Simulation summary

Crystal  System  Theory  Remark  Integrated IR absorption intensity per cell, polarised along the surface normal [km/mol]
α-cristobalite SiO2(101) with 4.9 single silanols per nm²  band of the symmetric C-H stretch of CH3 bonded to O (2 modes per cell) at the reacting site after the step O-Hf(OMe)3* + H2S → O-Hf(OMe)2(SH)* + MeOH (earlier: Hf(OMe)4 monomer binds at O-H and loses OMe as MeOH), 1.6 nm² cell  r2SCAN+rVV10  not checked against measurements; the product may have lower forms  32